Calculated properties

## Ir₂S₃ in Pbcn, No. 60, Cu at an interstitial site
r²SCAN with HSE06 band edges results
trap level Et − Ev (+/0): 1.73 eV
trap depth Ec − Et (+/0): 0.05 eV

## CdBe₂Se₃ in Fdd2, No. 43, Cd-site vacancy
r²SCAN with HSE06 band edges results
remark: further charges may be stable
emission FWHM at 300 K for electron capture in charge state -1: 0.38 eV